DFT results

initially bare amorphous HfO2, then with 0.8 HCl per nm² added, recoil ejection of HfCl from the surface, outward normal recoil of the entire HfCl group, E = 25.37 eV (5 Hf-O bonds to the substrate, Hf depth 2.21 Å from the topmost atom), 1.19 nm² lateral cell, 0 K, 1 trajectory, ejected fragment = kicked atoms + ligands carried along − any that split off; r2SCAN molecular dynamics (remark: may be off, as the trajectory didn't conserve energy well; a learned potential made the glass); force pulling the departing fragment back (at 11.8 fs): 5.29 eV/Å; force pulling the departing fragment back (at 22.3 fs): 7.22 eV/Å; force pulling the departing fragment back (at 34.3 fs): 7.70 eV/Å; force pulling the departing fragment back (at 47.8 fs): 6.83 eV/Å; force pulling the departing fragment back (at 62.8 fs): 4.51 eV/Å; force pulling the departing fragment back (at 80.8 fs): 4.11 eV/Å